First-principles data

According to SevenNet-0 (machine-learned potential), a neutral H interstitial defect in In2GaAlO6 (P-6m2, No. 187) (30-atom cell, from the pure elements) has a defect formation energy of 0.9 eV.

At the GGA-PBEsol level, a neutral F interstitial defect in rutile-type ruthenium dioxide (24-atom cell, O-rich) shows a defect formation energy of 1.8 eV.

At the PET-OMat-S (machine-learned potential) level, a neutral vacant Ag site in silver subfluoride (Ag2F) (P-3m1, No. 164) (27-atom cell, Ag-rich) shows a defect formation energy of 0.6 eV.

According to GGA-PBEsol, a neutral vacant Fe site in B20 iron monosilicide (32-atom cell, Si-rich) has a defect formation energy of 0.2 eV.

According to AM05, a neutral Se-on-Te antisite defect in Cd2SeTe (R3m, No. 160) (under -1.2% of biaxial strain in the (0001) plane ({111} on the underlying cubic axes), 28-atom cell, from the pure elements) (remark: doubtful: it includes the strain energy of another functional's geometry) has a defect formation energy of -0.3 eV.

At the GGA-PBEsol level, a neutral Sn-on-Ge antisite defect in Sn2GeSi (R3m, No. 160) (28-atom cell, from the pure elements) shows a defect formation energy of 0.2 eV.

According to MACE-MPA-0+D3(BJ) (machine-learned potential), a neutral vacant Be site in LiBeAs (P4/nmm, No. 129) (48-atom cell, from the pure elements) has a defect formation energy of 0.6 eV.

According to r²SCAN, a neutral N interstitial in aluminum nitride (AlN) (F-43m, No. 216) (32-atom cell, Al-rich) has a defect formation energy of 8.8 eV.

According to PET-OMat-S+D3(BJ) (machine-learned potential), a neutral vacant Se site (site 3 of 3) in Mo2Se3Te (P3m1, No. 156) (24-atom cell, from the pure elements) has a defect formation energy of 3.5 eV.

At the GGA-PBEsol level, a neutral O vacancy in NiP2O6 (P-31m) (27-atom cell, from the pure elements) (remark: not the ground state) shows a defect formation energy of 5.1 eV.

According to GGA-PBEsol, a neutral Ca-on-Sr antisite in SrCaPBr (P4/mmm) (32-atom cell, from the pure elements) has a defect formation energy of 0.0 eV.

According to GGA-PBE, a neutral P-on-Ga antisite in GaAlP2 (P3m1) (36-atom cell, from the pure elements) (remark: doubtful: it includes the strain energy of another functional's geometry) has a defect formation energy of 2.5 eV.